Computed values

* Ca3Bi2Te6 in R-3m: HSE06 with spin-orbit coupling share of Rashba's pattern in the conduction edge's spins in HSE06 0.00 %, valley splitting of the valence edge in HSE06 0.000 meV, excess of the least direct gap over the band gap with spin-orbit coupling in HSE06 0.00 eV